First-principles data

r²SCAN+rVV10 run on TiO₂ in the rutile structure with Ga on 2 of the Ti sites and 1 O site left vacant in 8 formula units, lowest-energy configuration found, (101) film coherently strained to MoO₂, space group P1, ideal rutile axes (remark: not checked against measurements; for one orientation of the dopants; the film keeps a shear from its dopants' order) finished: lattice constant a = 4.610 Å, unit-cell dimension b = 4.849 Å, cell length c = 2.941 Å
transition-state theory on rev-vdW-DF2 with r²SCAN+rVV10's prefactor run on single O adatom on uncoated InAs(110) (remark: the same calculation in r2SCAN+rVV10 missed its lab check on barriers; the saddle lies beneath the surface; the prefactor is assumed, and may be tenfold off) finished: hopping rate per path in the easiest direction at 25 °C = 9e-11 s⁻¹, hopping rate per path in the easiest direction at 100 °C = 3.6e-06 s⁻¹, hopping rate per path in the easiest direction at 250 °C = 0.66 s⁻¹, hopping rate per path in the easiest direction at 400 °C = 550 s⁻¹
DFT-r2SCAN run on amorphous 2:1:1 indium-gallium-zinc oxide, Ga atom (neighbours O at 1.80, 1.85, 1.89 and 1.93 Å; nearest metal In at 2.92 Å; 1.67 Å from the defect) at an O vacancy (charge +2; the missing O was bonded to 1 In and 2 Ga; nearest metals Ga at 1.7 Å, Ga at 2.2 Å, In at 2.3 Å, Zn at 3.1 Å and In at 3.3 Å) (remark: such values missed their lab check; a learned potential made the glass; includes a lasting rearrangement of the glass; the sign means little, as η is near 1) finished: ⁷¹Ga quadrupolar coupling constant C_Q = -20.7 MHz, quadrupolar asymmetry = 0.96
r²SCAN+rVV10 run on otherwise hydrogen-covered silicon (110) face, band of the antisymmetric deformation of SiH3 bonded to Si (2 modes per cell) at the reacting site after the step Si2H6(g) → Si2H5* + H* (at two bonded surface atoms (bare Si and bare Ge)), cell area 1.3 nm² (remark: not checked against measurements; the product may have lower forms) finished: IR intensity per cell with the field normal to the surface = 52 km/mol
LAK on r²SCAN geometries run on amorphous 1:2:1 indium-gallium-zinc oxide, In atom (bonded to 4 O at 2.02 to 2.06 Å), defect-free, melt-quenched sample 6 (remark: such values missed their lab check, which had only other elements; a learned potential made the glass) finished: ¹¹⁵In quadrupolar coupling constant C_Q = -177 MHz
ωB97X-D3(BJ) run on TS for the homogeneous vapor-phase exchange of ligands that converts RhCl₃ and Ga(CH₃)₃ into Rh(CH₃)Cl₂ and Ga(CH₃)₂Cl, step 2 of the 2-step singlet mechanism finished: imaginary frequency magnitude = 73 cm⁻¹, rhodium–gallium interatomic distance for the additional bond joining the reactants = 2.61 Å, Rh-Ga Mayer bond order (extra bond between the reactants) = 0.22, sum of Hirshfeld charges on the atoms of the first reactant = -0.13 e
r²SCAN+rVV10 run on zinc-blende InSb (F-43m), interstitial Mn finished: nearest-neighbour Mn–Sb distance, charge state +2 = 2.82 Å
DFT-PBEsol run on Cu diffusion along the fcc-Rh (001) Σ5 twist grain boundary (remark: the same calculation in r2SCAN missed its lab check; may depend on the cell's width) finished: E(Cu interstitial or interstitialcy) − E(most stable Cu state there) = 1.29 eV
LAK ΔSCF on r²SCAN geometries run on amorphous ternary oxide containing indium and zinc in a mole ratio of 1 to 2, In atom (with a share of the trapped electrons; neighbours O at 2.16, 2.20, 2.21 and 2.39 Å; nearest metal Zn at 2.83 Å; 1.82 Å from the defect) at an O vacancy with one H 2.4 Å away (charge -1; as H on metal; the missing O was bonded to 2 In and 2 Zn; the metals nearest to the vacant site are In at 1.8 Å, Zn at 2.2 Å, In at 2.4 Å, Zn at 2.4 Å and Zn at 3.5 Å) (remark: not checked against measurements; a learned potential made the glass; it may ionize in a larger cell; metals trap two of the electrons, and in HSE06 such forms are almost never as stable as charge +1; without the cell's charged background, about 0.2 eV higher per unit of positive charge) finished: ΔBE(In 3d) relative to the In mean in the defect-free film = -0.80 eV
r²SCAN on r²SCAN+rVV10 geometries run on clean m-HfO₂(001), O atom (bonded to H and O, and to Hf of the surface) of intact adsorbed H2O2, θ = 0.95 nm⁻² (remark: the surface is metastable, as it has a lower form; at best metastable, as a reacted form is lower; a bond of the surface opens) finished: O Bader charge (ground state) = -0.79 e
rev-vdW-DF2 run on Hf on Pt's site in free-standing monolayer 1T-PtSe2 (remark: not checked against measurements) finished: formation energy when neutral (from hcp Hf and fcc Pt) = -2.45 eV
DFT-r2SCAN run on amorphous Ga-Zn oxide (Ga:Zn = 1:1), O atom (bonded to 2 Ga and 1 Zn; 1.99 Å from the defect) at an O vacancy (charge +2; the missing O was bonded to 2 Ga and 1 Zn; nearest metals Zn at 2.1 Å, Ga at 2.1 Å, Ga at 2.5 Å, Ga at 3.1 Å and Ga at 3.7 Å) (remark: such values missed their lab check; a learned potential made the glass; includes a lasting rearrangement of the glass) finished: C_Q(¹⁷O) = -3.61 MHz, quadrupolar asymmetry = 0.87